Task: estimate the r2SCAN result for dinickel boride (Ni2B) in Pnma.
Answer: reflectance at 450 nm 49 %, reflectance at 550 nm 54 %, reflectance at 633 nm 59 % and reflectance at 650 nm 58 %

Task: estimate the r2SCAN result for Y4GaC2S in P-6m2.
Answer: reflectance at 450 nm 26 %, reflectance at 550 nm 40 %, reflectance at 633 nm 42 % and reflectance at 650 nm 42 %

Task: estimate the r2SCAN result for Sr2Cu2Al3 in C2/m.
Answer: reflectance at 450 nm 52 %, reflectance at 550 nm 52 %, reflectance at 633 nm 54 % and reflectance at 650 nm 55 %

Task: estimate the r2SCAN result for Y5Rh4Pt in P4/mmm.
Answer: reflectance at 450 nm 34 %, reflectance at 550 nm 47 %, reflectance at 633 nm 55 % and reflectance at 650 nm 57 %

Task: estimate the r2SCAN result for Zr2RuPt5 in Pbam.
Answer: reflectance at 450 nm 58 %, reflectance at 550 nm 55 %, reflectance at 633 nm 53 % and reflectance at 650 nm 53 %

Q: What does r2SCAN give for Y6As3P2S in C2/m?
A: The reflectance at 450 nm is 33 %, the reflectance at 550 nm is 34 %, the reflectance at 633 nm is 33 % and the reflectance at 650 nm is 33 %.

Task: estimate the r2SCAN result for Ru5Rh in Cm.
Answer: reflectance at 450 nm 73 %, reflectance at 550 nm 72 %, reflectance at 633 nm 69 % and reflectance at 650 nm 69 %

Q: What does r2SCAN give for Sc4Ni3Pt in R-3m?
A: The reflectance at 450 nm is 35 %, the reflectance at 550 nm is 33 %, the reflectance at 633 nm is 43 % and the reflectance at 650 nm is 45 %.